Computed values

BaPdZn2 [Cmcm], (001) surface, 15.1 Å film / r²SCAN / mean NN distance: 2.700 Å / geometric slab thickness excluding atomic radii: 13.90 Å / smallest interatomic separation: 2.501 Å
VScO₃ [R-3], (10-11)-oriented surface, 8.5 Å thick / r²SCAN / mean NN distance: 1.927 Å / geometric slab thickness excluding atomic radii: 8.101 Å / smallest interatomic separation: 1.748 Å
IrBa₃C₃N₃ [P6₃/m], (0001)-oriented surface, 8.6 Å thick / r²SCAN / mean NN distance: 1.760 Å / geometric slab thickness excluding atomic radii: 5.832 Å / smallest interatomic separation: 1.233 Å
Ni₃Si₄ [R-3m], (10-11)-oriented surface, 9.3 Å thick / r²SCAN / mean NN distance: 2.271 Å / geometric slab thickness excluding atomic radii: 7.706 Å / smallest interatomic separation: 2.226 Å
Sn3S4Se2 [C2/m], sheet, 2 layers / r2SCAN+D3(BJ) / mean NN distance: 2.596 Å / geometric thickness (center to center of the outermost atoms): 9.312 Å / mean interlayer d-spacing: 6.097 Å
Bi₅Sn₂Sr₄ [P2/m], (100)-oriented surface, 16.0 Å thick / r²SCAN / mean NN distance: 3.171 Å / geometric slab thickness excluding atomic radii: 15.12 Å / smallest interatomic separation: 2.894 Å
SnAgScS₃ [Cmcm], (010)-oriented surface, 20.5 Å thick / GGA-PBEsol / mean NN distance: 2.483 Å / geometric slab thickness excluding atomic radii: 18.36 Å / smallest interatomic separation: 2.358 Å
Cu₈Pd [I4/mmm], (100)-oriented surface, 3.8 Å thick / r²SCAN / mean NN distance: 2.441 Å / geometric slab thickness excluding atomic radii: 2.420 Å / smallest interatomic separation: 2.376 Å
AlZr₆As₂, (10-10)-oriented film, about 13 Å thick, orientation given in the ordered crystal's axes, with titanium in place of the outermost zirconium / GGA-PBEsol / mean NN distance: 2.741 Å / geometric thickness (center to center of the outermost atoms): 10.58 Å / nearest-neighbour distance from a substitution site to the rest of the slab: 2.694 Å
K₂N₂F [C2/m], (010)-oriented surface, 7.6 Å thick / r²SCAN / mean NN distance: 2.007 Å / geometric slab thickness excluding atomic radii: 5.909 Å / smallest interatomic separation: 1.147 Å
MoW₂ [Cmcm], (001)-oriented surface, 11.1 Å thick / r²SCAN / mean NN distance: 2.682 Å / geometric slab thickness excluding atomic radii: 8.804 Å / smallest interatomic separation: 2.661 Å
Al₂Ga₃P₅ [Imm2], (100)-oriented surface, 3.9 Å thick / HSE / mean NN distance: 2.284 Å / geometric slab thickness excluding atomic radii: 2.300 Å / smallest interatomic separation: 2.282 Å
Al₄GaP₂As₃ [Imm2], (100)-oriented surface, 4.0 Å thick / HSE / mean NN distance: 2.335 Å / geometric slab thickness excluding atomic radii: 3.111 Å / smallest interatomic separation: 2.281 Å
Sn₆InRh₄ [I-42m], (001)-oriented surface, 9.7 Å thick / r²SCAN / mean NN distance: 2.600 Å / geometric slab thickness excluding atomic radii: 8.706 Å / smallest interatomic separation: 2.523 Å
Ti4CuZn, (110) film, about 10 Å thick, with Ag for the outermost Cu / GGA-PBEsol / mean NN distance: 2.699 Å / geometric thickness (center to center of the outermost atoms): 8.334 Å / nearest-neighbour distance from a substitution site to the rest of the slab: 2.734 Å
Li2TeF6 [P-31m], (10-10) surface, 13.1 Å film / GGA-PBEsol / mean NN distance: 1.970 Å / geometric slab thickness excluding atomic radii: 11.68 Å / smallest interatomic separation: 1.846 Å
YMg₅ [R32], (10-10)-oriented surface, 6.4 Å thick / GGA-PBEsol / mean NN distance: 3.081 Å / geometric slab thickness excluding atomic radii: 6.530 Å / smallest interatomic separation: 2.937 Å
Mo₈W₃Nb [Cmmm], (010)-oriented surface, 9.4 Å thick / r²SCAN / mean NN distance: 2.594 Å / geometric slab thickness excluding atomic radii: 7.804 Å / smallest interatomic separation: 2.437 Å
NbHf₃N₄ [R-3m], (11-20)-oriented surface, 6.3 Å thick / r²SCAN / mean NN distance: 2.145 Å / geometric slab thickness excluding atomic radii: 4.986 Å / smallest interatomic separation: 2.114 Å
YMg₅Ca₂ [I4/mmm], (100)-oriented surface, 10.7 Å thick / r²SCAN / mean NN distance: 3.197 Å / geometric slab thickness excluding atomic radii: 8.396 Å / smallest interatomic separation: 3.024 Å
AlSr [P6₃/mmc], (10-10)-oriented surface, 7.7 Å thick / GGA-PBEsol / mean NN distance: 2.937 Å / geometric slab thickness excluding atomic radii: 6.486 Å / smallest interatomic separation: 2.483 Å
anticotunnite Mg₂Si, (001)-oriented surface, 12.0 Å thick / r²SCAN / mean NN distance: 2.675 Å / geometric slab thickness excluding atomic radii: 10.14 Å / smallest interatomic separation: 2.634 Å
AlIrU [P-62m], (10-10)-oriented surface, 11.8 Å thick / GGA-PBEsol / mean NN distance: 2.650 Å / geometric slab thickness excluding atomic radii: 10.52 Å / smallest interatomic separation: 2.531 Å
In3Al2P3Sb2 [Cm], (010) surface, 6.3 Å film / HSE / mean NN distance: 2.486 Å / geometric slab thickness excluding atomic radii: 5.226 Å / smallest interatomic separation: 2.318 Å